Simulation summary

r2SCAN run on monoclinic Sn3SiO5 (No. 9) finished: volume = 16.9 Å³ per atom
r2SCAN run on orthorhombic Nb3Mo3Tc (No. 62) finished: volume = 16.4 Å³ per atom